NiI adsorbed on δ-Ni₂Si(100) (b < a < c setting) with Ni termination; rev-vdW-DF2; shortest Ni–Si bond length between adsorbate and surface: 2.26 Å; shortest bond from adsorbate Ni to surface Ni: 2.49 Å; shortest I–Ni bond length between adsorbate and surface: 2.66 Å; length of the Ni–I bond in the adsorbed state: 2.54 Å
Ni(CO) on Ni/Si-terminated NiSi(111) with 13.0 preadsorbed Si atoms per nm², periodic surface cell of 1.16 square nanometres; rev-vdW-DF2; shortest Ni–Si bond length between adsorbate and surface: 2.34 Å; shortest bond from adsorbate Ni to surface Ni: 2.66 Å; length of the Ni–C bond in the adsorbed state: 1.78 Å; length of the C–O bond in the adsorbed state: 1.15 Å
Ni(CH3CH(CH3)NCHCNCH(CH3)CH3) adsorbed on Si-terminated NiSi2(111); rev-vdW-DF2; shortest Ni–Si bond length between adsorbate and surface: 2.28 Å; shortest bond from adsorbate Ni to surface Ni: 2.61 Å; shortest N–Si bond length between adsorbate and surface: 1.88 Å; shortest C–Si bond length between adsorbate and surface: 1.91 Å; largest C-C bond length inside the adsorbate: 1.53 Å; longest intra-adsorbate C-N bond length: 1.49 Å